DFT results

Compound & Symmetry & Method & Remark & Result \\
\hline
CrHfAs2 & P-3m1 & AM05 & doubtful: it includes the strain energy of another functional's geometry & formation energy -0.54 eV per atom \\
Ba-Au-In compound BaAuIn & P6̄m2, hexagonal & LDA & - & elastic constant C13 34.39 GPa; elastic constant C33 43.88 GPa; elastic constant C44 20.23 GPa; Poisson's ratio (Hill average) 0.338; longitudinal speed of sound in a polycrystal 2.884 km/s; transverse speed of sound in a polycrystal 1.427 km/s \\
BaSrPdPtH₈ & Cm, monoclinic & PBEsol & - & mean electronic relative permittivity 5.533; long-wavelength refractive index (mean over directions) 2.352 \\
CaHgC₄N₄S₄ & I4̄, tetragonal & r2SCAN & without LO-TO splitting & highest zone-center phonon frequency 2167 cm⁻¹ \\